First-principles data

formula; case; theory; remark; ΔQ (+2/0) [amu^½ Å]
V_O near the a-Al₂O₃/1L-WSe₂ interface; 5.8 Å into the amorphous Al2O3 from interface 1, at a site bonded to 4 Al; HSE06+D3(BJ); "one site in one model; one charge is only metastable; an unsure charge correction; a lower structure may be missing; this method missed its lab check; includes rebonding"; 11.7